tetragonal Au₃InSb₂ (I4/mmm, no. 139) (shear strain of +5.4% between the [100] and [001] directions) was studied in DFT-r2SCAN, where its theoretical band gap equals 0.00 eV.
Within vdW-DF-cx, HfZrTa2Si2 (Fmm2) is found to have a theoretical band gap of 0.00 eV.